{"compound": "KSmF4", "space_group": "Pnma", "method": "r²SCAN", "highest phonon frequency ω_max [cm^-1]": 437, "highest longitudinal-optic mode frequency at the Brillouin zone centre [cm^-1]": 436, "average phonon frequency [cm^-1]": 234, "Debye temperature from the first moment of the phonon density of states [K]": 449, "largest phonon DOS gap [cm^-1]": 0, "zero-point energy [meV/atom]": 43.6}
{"compound": "CsNdHgSe3", "space_group": "Cmcm", "method": "r²SCAN+rVV10", "highest phonon frequency ω_max [cm^-1]": 196, "highest longitudinal-optic mode frequency at the Brillouin zone centre [cm^-1]": 196, "average phonon frequency [cm^-1]": 102, "Debye temperature from the first moment of the phonon density of states [K]": 195, "largest phonon DOS gap [cm^-1]": 0, "zero-point energy [meV/atom]": 18.9}
{"compound": "SrGe3S4", "space_group": "Pm", "method": "r²SCAN", "highest phonon frequency ω_max [cm^-1]": 361, "highest longitudinal-optic mode frequency at the Brillouin zone centre [cm^-1]": 361, "average phonon frequency [cm^-1]": 172, "Debye temperature from the first moment of the phonon density of states [K]": 331, "largest phonon DOS gap [cm^-1]": 0, "zero-point energy [meV/atom]": 32.1}
{"compound": "Ba3NbAs3O", "space_group": "Pnma", "method": "r²SCAN+rVV10", "highest phonon frequency ω_max [cm^-1]": 673, "highest longitudinal-optic mode frequency at the Brillouin zone centre [cm^-1]": 673, "average phonon frequency [cm^-1]": 161, "Debye temperature from the first moment of the phonon density of states [K]": 310, "largest phonon DOS gap [cm^-1]": 289, "zero-point energy [meV/atom]": 30.0}
{"compound": "Sr3Al2Ge2", "space_group": "Immm", "method": "r²SCAN", "highest phonon frequency ω_max [cm^-1]": 388, "average phonon frequency [cm^-1]": 150, "Debye temperature from the first moment of the phonon density of states [K]": 288, "largest phonon DOS gap [cm^-1]": 62, "zero-point energy [meV/atom]": 27.9, "specific heat at constant volume at 298 K [J/g·K]": 0.358}
{"compound": "Cd2OSe", "space_group": "I-42d", "method": "r²SCAN", "remark": "may be too low, without LO-TO splitting", "highest phonon frequency ω_max [cm^-1]": 439}
{"compound": "TbPd2Ge2", "space_group": "I4/mmm", "method": "r²SCAN", "highest phonon frequency ω_max [cm^-1]": 273, "average phonon frequency [cm^-1]": 134, "Debye temperature from the first moment of the phonon density of states [K]": 257, "largest phonon DOS gap [cm^-1]": 36, "zero-point energy [meV/atom]": 24.9, "specific heat at constant volume at 298 K [J/g·K]": 0.231}
{"compound": "CaAl2P2", "space_group": "P63/mmc", "method": "r²SCAN", "highest phonon frequency ω_max [cm^-1]": 450, "average phonon frequency [cm^-1]": 255, "Debye temperature from the first moment of the phonon density of states [K]": 490, "largest phonon DOS gap [cm^-1]": 0, "zero-point energy [meV/atom]": 47.5, "specific heat at constant volume at 298 K [J/g·K]": 0.696}
{"compound": "NaFeMo2O8", "space_group": "C2/c", "method": "r²SCAN+U", "highest phonon frequency ω_max [cm^-1]": 981, "average phonon frequency [cm^-1]": 371, "Debye temperature from the first moment of the phonon density of states [K]": 712, "largest phonon DOS gap [cm^-1]": 293, "zero-point energy [meV/atom]": 69.1, "specific heat at constant volume at 298 K [J/g·K]": 0.565}
{"compound": "RbMnAs", "space_group": "P4/nmm", "method": "r²SCAN+rVV10", "highest phonon frequency ω_max [cm^-1]": 232, "highest longitudinal-optic mode frequency at the Brillouin zone centre [cm^-1]": 232, "average phonon frequency [cm^-1]": 130, "Debye temperature from the first moment of the phonon density of states [K]": 249, "largest phonon DOS gap [cm^-1]": 0, "zero-point energy [meV/atom]": 24.1}
{"compound": "KGaCl4", "space_group": "Pnna", "method": "r²SCAN+rVV10", "highest phonon frequency ω_max [cm^-1]": 397, "highest longitudinal-optic mode frequency at the Brillouin zone centre [cm^-1]": 397, "average phonon frequency [cm^-1]": 161, "Debye temperature from the first moment of the phonon density of states [K]": 309, "largest phonon DOS gap [cm^-1]": 155, "zero-point energy [meV/atom]": 30.0}
{"compound": "Ni2FeAsO6", "space_group": "R3", "method": "r²SCAN+U", "highest phonon frequency ω_max [cm^-1]": 715, "highest longitudinal-optic mode frequency at the Brillouin zone centre [cm^-1]": 715, "average phonon frequency [cm^-1]": 389, "Debye temperature from the first moment of the phonon density of states [K]": 746, "largest phonon DOS gap [cm^-1]": 24, "zero-point energy [meV/atom]": 72.4}
{"compound": "alpha-Co2Si", "method": "r²SCAN", "highest phonon frequency ω_max [cm^-1]": 425, "average phonon frequency [cm^-1]": 258, "Debye temperature from the first moment of the phonon density of states [K]": 496, "largest phonon DOS gap [cm^-1]": 44, "zero-point energy [meV/atom]": 48.1, "specific heat at constant volume at 298 K [J/g·K]": 0.446}
{"compound": "cubic BaCl2", "space_group": "Fm-3m", "method": "r²SCAN+rVV10", "highest phonon frequency ω_max [cm^-1]": 210, "highest longitudinal-optic mode frequency at the Brillouin zone centre [cm^-1]": 210, "average phonon frequency [cm^-1]": 125, "Debye temperature from the first moment of the phonon density of states [K]": 241, "largest phonon DOS gap [cm^-1]": 0, "zero-point energy [meV/atom]": 23.3}
{"compound": "ilmenite-type ZnSiO3", "space_group": "R-3", "method": "r²SCAN", "highest phonon frequency ω_max [cm^-1]": 918, "highest longitudinal-optic mode frequency at the Brillouin zone centre [cm^-1]": 918, "average phonon frequency [cm^-1]": 464, "Debye temperature from the first moment of the phonon density of states [K]": 890, "largest phonon DOS gap [cm^-1]": 0, "zero-point energy [meV/atom]": 86.3}
{"compound": "CaZr(BO3)2", "space_group": "R-3", "method": "r²SCAN", "highest phonon frequency ω_max [cm^-1]": 1392, "highest longitudinal-optic mode frequency at the Brillouin zone centre [cm^-1]": 1392, "average phonon frequency [cm^-1]": 516, "Debye temperature from the first moment of the phonon density of states [K]": 990, "largest phonon DOS gap [cm^-1]": 241, "zero-point energy [meV/atom]": 95.9}